Compound & Symmetry & Case & Functional & Result \\
\hline
trigonal TlPt$_{2}$S$_{3}$ & P$\bar{3}$m1, trigonal & temperature: 300, mass of: S, mass: 79.0 & Boltzmann equation in r²SCAN, with S's mass set to 79 & κ$_{l}$,avg (300 K, BTE, r2SCAN, mass of one element modified) 2.21 W m⁻¹ K⁻¹; phonon thermal conductivity κ$_{ph}$ in the highest-κ direction at 300 K, from the Boltzmann equation with r2SCAN and a modified mass for one element 3.14 W m⁻¹ K⁻¹; lattice thermal conductivity along the least conductive direction at 300 K (BTE, r2SCAN, one element's atomic mass modified) 0.33 W m⁻¹ K⁻¹; κ$_{lat}$ anisotropy ratio (max/min) at 300 K from the r2SCAN phonon BTE with mass substitution on a single element 9.39; mean phonon thermal conductivity of the isotopically pure crystal at 300 K from the Boltzmann transport equation in r2SCAN, with the mass of one element altered 2.25 W m⁻¹ K⁻¹; mean relative phonon linewidth at 300 K (BTE, r2SCAN, one element's mass changed) 1.66 % \\
tetragonal Y$_{5}$Bi$_{4}$Te & I4/m, tetragonal & - & r²SCAN+rVV10 & K$_{0}$ 62 GPa \\
lime (CaO) & - & gap: G0W0, wavelength: 589, thickness: 500 & r²SCAN with independent particles and G0W0's gap, at 589 nm & refractive index at 589 nm (for photon energies below the direct gap) 1.78; birefringence at 589 nm (if below the direct band gap) 0.000 \\
orthorhombic Mn$_{4}$Fe$_{3}$Al & Fmmm, orthorhombic & - & r2SCAN & cell volume per atom 12.6 A^3/atom \\
rhombohedral Ba$_{3}$Mo$_{2}$O$_{9}$ & R$\bar{3}$c, rhombohedral & - & r²SCAN+rVV10 & K$_{0}$ 85 GPa \\
orthorhombic Zr$_{3}$TaN$_{2}$ & Cmcm, orthorhombic & - & r2SCAN & cell volume per atom 15.3 A^3/atom \\
triclinic Sn$_{3}$WO$_{6}$ & P1, triclinic & - & DD-r²SCANH with spin-orbit coupling & calculated VBM–CBM gap 3.93 eV \\
monoclinic Ca$_{2}$TiWO$_{6}$ & P2$_{1}$/c, monoclinic & - & r²SCAN+U & calculated Kane energy parameter of the lowest vertical band-to-band transition 0.01 eV; calculated absorption onset relative to the band gap 0.52 eV; Δn(589 nm) 1.152; index of refraction at 589 nm 1.77 \\
monoclinic Sr$_{3}$MoN$_{4}$ & C2/c, monoclinic & - & r2SCAN & high-frequency dielectric constant ε$_{∞}$ (r2SCAN) 4.83 \\
trigonal Y$_{2}$MgS$_{3}$ & P$\bar{3}$m1, trigonal & - & PBEsol & electrical resistivity at 300 K 39.1 uOhm cm \\
monoclinic Ca$_{2}$YSbO$_{6}$ & P2$_{1}$/c, monoclinic & - & DD-r²SCANH with spin-orbit coupling & offset of the lowest direct gap above the band gap computed with DD-r²SCANH 0.26 eV \\
monoclinic Tl$_{3}$AgTe$_{2}$ & P2$_{1}$/c, monoclinic & - & phonons at Γ and the response to a field (r²SCAN+rVV10) & ε$_{s}$ (AMSET input) 35.0; effective polar-mode energy E$_{po}$ 12 meV \\
rhombohedral ZnAlSbTe & R3m, rhombohedral & - & r2SCAN & cell volume per atom 29.1 A^3/atom \\
ZnSn(BO3)2 & R-3 & - & HSE06 & calculated direct gap E$_{g}$^dir 5.58 eV; calculated fundamental gap including spin–orbit effects 5.17 eV; D$_{calc}$ 5.18 g/cc; decomposition energy (negative if stable) 32 meV per atom \\
tetragonal Hf$_{2}$CoAl$_{8}$ & P4/mmm, tetragonal & - & r2SCAN & shear modulus 81 GPa; elastic modulus (E) 199 GPa \\
monoclinic Zr$_{3}$Ni$_{4}$As$_{4}$ & Pm, monoclinic & - & r2SCAN & heat of formation -0.85 eV atom⁻¹ \\
orthorhombic Gd$_{2}$Ni$_{2}$Al & Immm, orthorhombic & - & r2SCAN & D$_{calc}$ 8.02 g/cc; decomposition energy (negative if stable) -12 meV per atom; cohesive energy 4.64 eV atom⁻¹; DOS at the Fermi level 0.72 per eV per atom \\
tetragonal BaO$_{3}$ & P$\bar{4}$2$_{1}$m, tetragonal & carriers: electrons & PBEsol, with HSE06's band energies & best-axis electron mobility from a full-matrix-element calculation 13 cm²/Vs; in-plane (basal) mobility of electrons in a uniaxial crystal 13 cm²/Vs; electron mobility along the c axis of a tetragonal, trigonal or hexagonal crystal 6 cm²/Vs; electron mobility weighted by the density-of-states effective mass to the power 3/2 20 cm²/Vs; τ$_{m}$ (electrons) 5 fs; thermopower magnitude at an electron density of 10¹⁸ cm⁻³ from the same model 500 μV/K \\
rock-salt LaO & Fm-3m & - & PBEsol with the coupling to phonons & electronic specific heat coefficient γ 3.86 mJ/(mol K²) \\
rhombohedral Sr$_{3}$NpO$_{6}$ & R$\bar{3}$, rhombohedral & - & r2SCAN & shear modulus 34 GPa; elastic modulus (E) 92 GPa \\
monoclinic Sr$_{4}$Rh$_{3}$C$_{5}$ & C2/m, monoclinic & - & r2SCAN & smallest principal plasma frequency 0.35 eV; largest principal value of the plasma frequency tensor 3.17 eV; plasma frequency along the a axis 0.64 eV; plasma energy along the b direction 3.17 eV; ħω_p,c 1.39 eV; rms Fermi velocity 3.41 10⁵ m/s \\
ThCr2Si2-type LaCo2Si2 & I4/mmm & - & r2SCAN & D$_{calc}$ 6.41 g/cc; decomposition energy (negative if stable) -68 meV per atom; cohesive energy 5.19 eV atom⁻¹; DOS at the Fermi level 0.58 per eV per atom \\
monoclinic ordered Sc$_{0.25}$Ga$_{0.75}$N & Cm, monoclinic & - & r2SCAN & κ$_{lat}$ along the a axis at 300 K from the phonon Boltzmann equation in r2SCAN 60.90 W m⁻¹ K⁻¹; BTE-calculated b-direction phonon thermal conductivity κ$_{ph}$ at 300 K in r2SCAN 81.44 W m⁻¹ K⁻¹; c-axis κ$_{lat}$ at 300 K from first-principles Boltzmann transport (r²SCAN) 58.18 W m⁻¹ K⁻¹; phonon mean free path at which the normalized cumulative κ$_{L}$ reaches 0.5 (BTE with r2SCAN, T = 300 K) 157.8 nm; r2SCAN-BTE orientationally averaged lattice thermal conductivity at 300 K in the isotopically pure limit 69.72 W m⁻¹ K⁻¹; τ$_{4ph}$⁻¹/τ$_{tot}$⁻¹ for heat-carrying modes (r2SCAN-BTE, T = 300 K) 3.0 % \\
tetragonal LaOsSi$_{3}$ & I4mm, tetragonal & - & r²SCAN, from the optical spectrum & free-carrier plasma frequency ω$_{p}$ 4.12 eV \\